Computed values

Task: estimate the BEEF-vdW, on RPBE's structures result for a (20-1)-oriented Fe<sub>6</sub>BP surface in C2.
Answer: BEEF-vdW oxygen adsorption energy E<sub>ads</sub> -0.04 eV

Task: estimate the r²SCAN result for RbAg<sub>3</sub>S<sub>2</sub> in C2/m.
Answer: ion-clamped dielectric constant (r²SCAN) 6.51

Task: estimate the r²SCAN result for TbRh₂Sn in I4/mmm, no. 139.
Answer: minimum anti-site pair energy 1.53 eV

Task: estimate the r2SCAN+rVV10 result for BiVSb14Te24 in Cm (remark: the magnetic order is undecided).
Answer: magnetic moment 0.05 μB per atom